Computed values

| Crystal | System | Theory | Remark | Isotropic ¹⁷O hyperfine coupling [MHz] | Principal ¹⁷O hyperfine value (smallest in size) [MHz] | Principal ¹⁷O hyperfine value (middle in size) [MHz] | Principal ¹⁷O hyperfine value (largest in size) [MHz] |
|---|---|---|---|---|---|---|---|
| reduced-density amorphous InGaZnO₄ (ρ = 5.24 g cm⁻³) | O atom (neighbours Ga at 1.82 Å (which has 3 O), Ga at 1.87 Å (4 O), Zn at 1.93 Å (4 O); 2.93 Å from the defect) at an O vacancy (charge +1; the missing O was bonded to 2 In and 1 Ga; nearest metals In at 2.4 Å, In at 2.5 Å, Ga at 3.1 Å, Ga at 3.1 Å and In at 3.5 Å) | HSE06 on r2SCAN geometries | not checked against measurements; a learned potential made the glass; this form is never the stable one in HSE06 | -39.7 | -28.7 | -28.8 | -61.5 |
| amorphous mixed oxide of indium, gallium and zinc in the atomic proportions 1:3:2 | O atom (neighbours Ga at 1.84 Å (which has 4 O), Ga at 1.84 Å (3 O), Zn at 2.09 Å (5 O); 2.59 Å from the defect) at an O vacancy (charge +1; the missing O was bonded to 1 In, 1 Ga and 2 Zn; nearest metals Ga at 1.6 Å, Zn at 1.8 Å, In at 2.6 Å, Zn at 2.8 Å and Ga at 3.4 Å) | HSE06 on r2SCAN geometries | not checked against measurements; a learned potential made the glass; this form is never the stable one in HSE06 | -31.8 | -19.7 | -20.2 | -55.4 |
| amorphous mixed oxide of indium, gallium and zinc in the atomic proportions 1:3:6 | O atom (neighbours Ga at 1.90 Å (which has 3 O), Zn at 1.93 Å (4 O), Zn at 1.99 Å (4 O), Zn at 2.28 Å (5 O); 2.73 Å from the defect) at an O vacancy (charge +1; the missing O was bonded to 2 Ga and 1 Zn; nearest metals Ga at 1.8 Å, Zn at 2.2 Å, Ga at 2.3 Å, Zn at 3.1 Å and Ga at 3.1 Å) | DFT-r2SCAN | not checked against measurements; a learned potential made the glass; it may ionize in a larger cell; this form is never the stable one in HSE06 | -77.0 | -66.0 | -66.0 | -99.0 |
| In-Ga-O in the amorphous phase (In:Ga at. ratio 1:2) | O atom (neighbours Ga at 1.94 Å (which has 5 O), Ga at 2.10 Å (6 O), In at 2.25 Å (5 O), In at 2.28 Å (3 O); 2.38 Å from the defect) at an O vacancy holding one H (charge 0; as H on metal; the missing O was bonded to 2 In and 1 Ga; nearest metals Ga at 1.8 Å, In at 2.2 Å, In at 2.3 Å, Ga at 3.0 Å and Ga at 3.4 Å) | LAK on r2SCAN geometries | not checked against measurements; a learned potential made the glass; this form is never the stable one in HSE06 | -28.0 | -19.8 | -20.5 | -43.7 |